Calculated properties

Q: What does r²SCAN+rVV10 give for a free-standing (100) film of 5 cation layers cut from antipolar orthorhombic (Pbca) ZrO2 (indexed on a 10.1 × 5.3 × 5.1 Å cell, bare) (remark: not checked against measurements; it may have no barrier to the lower form; only metastable)?
A: The surface stress σ<sub>s</sub> parallel to the 5.08 Å side of the cell (+ tensile, − compressive) is 0.14 N/m, the surface stress component perpendicular to the 5.08 Å axis (positive in tension) is 3.59 N/m and the shear surface stress along the 5.08 Å cell edge (absolute value) is 3.20 N/m.